[r2SCAN] eta2-AlCu, substitutional silver impurity at the copper site (site 3 of 3), 1-in-15 replacement: density of states within about 0.4 eV of the Fermi energy = 0.184 states/eV per atom
[PBEsol] Pt2Mo-type VNi2 (Immm), substitutional niobium impurity at the vanadium site, 20% Nb doping, -0.5% biaxial strain in the (100) plane: density of states within about 0.4 eV of the Fermi energy = 0.848 states/eV per atom
[PBE] ZrWS2 (Pmm2): density of states within about 0.4 eV of the Fermi energy = 0.540 states/eV per atom, G_VRH = 88.73 GPa, E_Hill = 227.3 GPa, Poisson's ratio (Hill) = 0.281
[PBEsol] rhombohedral Ti3NbCN3 (R3m), neutral carbon-site vacancy, supercell of 32 atoms: density of states within about 0.4 eV of the Fermi energy = 0.414 states/eV per atom